DFT results

crystal, case, theory, remark, result
a-HfO2 slab with a surface OH concentration of 6.7 per nm², "reaction O-ZrCl3* + H2O → O-ZrCl2(OH)* + HCl (co-reactant's ligand exchange; following O-H* + ZrCl4 → O-ZrCl3* + HCl; the grafted Zr is bonded to one O and one OH of the surface), 1.19 nm² cell", rev-vdW-DF2//r²SCAN+rVV10, r2SCAN+rVV10 missed its lab check on barriers; a higher saddle may lie on the way; one patch of a glass that a learned potential made; the barrier may be largely the molecule's release from another site; the saddle may be that of another motion, "activation barrier (from the adsorbed state) 1.10 eV; transition-state energy (relative to the separated reactants) 0.12 eV; reverse barrier (from the adsorbed products) 0.15 eV; overall barrier (largest rise from any state to a later one, desorption included) 1.34 eV"
Si(110) surface with each topmost Si atom bonded to one H atom, "etch step (*Si)(*SiH)Si(OH)2 + H2O(g) + NH3(g) → (*Si)Si(OH)3 + *SiH2 + NH3(g) (H2O breaking the Si-Si chain bond, with NH3 as the proton's relay; once the site has reacted with 1 H2O), 1.25 nm² cell", rev-vdW-DF2//r²SCAN+rVV10, r2SCAN+rVV10 missed its lab check on barriers; a higher saddle may lie on the way; other bonds change too; the saddle covers only a later part of the step, activation barrier (from an intermediate) 1.54 eV; transition-state energy (relative to the separated reactants) 0.43 eV